Calculated properties

| formula | case | theory | remark | result |
|---|---|---|---|---|
| bare NiAl (110) substrate | surface Ni atom (bonded to 6 Al and 4 Ni, and to Si of the adsorbate; 0.1 Å below the adsorbate-free surface's top heavy atom) beside reacted SiMeCl3 (split into CH3Cl2Si (on Ni) and Cl (on Al and Ni)), surface concentration Γ = 1.08 nm⁻² | RPBE ΔSCF on r²SCAN+rVV10 geometries | its lab check passed, but had no case like this; other products may be lower | Ni 2p3/2 core-level binding energy (CLBE, Fermi-level reference, aligned to one measured peak) 853.48 eV; ΔE$_{B}$(Ni 2p3/2) relative to the substrate line 0.61 eV |
| bare, unpassivated NiSi(010) (space group No. 62, Pnma setting, b shortest) | surface Ni atom (bonded to 4 Si, and to Br of the adsorbate; 0.2 Å above the adsorbate-free surface's top heavy atom) beside intact adsorbed SiBr4, surface concentration Γ = 0.89 nm⁻² | PBEsol ΔSCF on r²SCAN+rVV10 geometries | its lab check passed, but had no case like this; the thin slab distorts; the surface is metastable, as it has a lower form; its calibration, in a metal, may not carry over; at best metastable, as a reacted form is lower | Ni 2p3/2 core-level binding energy (CLBE, Fermi-level reference, aligned to one measured peak) 852.87 eV |